PET-OMat-S (machine-learned potential) gives a sheet of Nb3SnSe2S6 (remark: doubtful: the cell and its end members may not have kept one structure) an E_mix (reference: Nb₃SnS₈ and Nb₃SnSe₈ sheets of the same type) of -5.027 meV per atom.